Computed values

Formula & System & Method & Remark & Energy of the proposed path's top relative to the gas-phase reactant [eV] \\
\hline
reaction Al(CH3)2Cl* → Al(CH3)2* + Cl* on Al-terminated RuAl(100) precovered with 3.1 (Cp) per nm² & supercell area of 1.61 nm² & rev-vdW-DF2 & this method missed its lab check on clean surfaces' barriers; the barrier may be far too high, as the top wasn't joined to the reactant; any barrier to entering the layer is left out; no saddle, as the path falls straight to the products & -0.24 \\
Cl-transfer step from adsorbed SiCl4 to the Mo(111) surface, SiCl4* → SiCl3* + Cl* & - & optB88-vdW//rev-vdW-DF2 & the same calculation in rev-vdW-DF2 missed its lab check; it probably has a faster way to split; no saddle, as the path falls straight to the products; a reactant or product has no intact minimum; further bonds break past the saddle & -1.16 \\